{"compound": "SnAuCu5Ge", "space_group": "No. 25", "method": "r2SCAN meta-GGA", "bulk modulus B_0 [GPa]": 127}
{"compound": "Ti3Fe9O16", "space_group": "No. 1", "method": "r²SCAN+U", "bulk modulus B_0 [GPa]": 177}
{"compound": "Tc2TaZr2C3", "space_group": "No. 139", "method": "r2SCAN meta-GGA", "bulk modulus B_0 [GPa]": 271}
{"compound": "PtFe2MnB2", "space_group": "No. 109", "method": "r2SCAN meta-GGA", "bulk modulus B_0 [GPa]": 207}